First-principles data

Within HSEsol, the (11-20) surface of InAl3N2P2 (P3m1) (8.8 Å film) (remark: doubtful: it includes the strain energy of another functional's geometry) is found to have a surface energy γ of 0.09 J m⁻².
Within HSE06, the (110) surface of VPd2Cu (P4/mmm) (7.7 Å film) (remark: doubtful: it includes the strain energy of another functional's geometry) is found to have a surface energy γ of 1.63 J m⁻².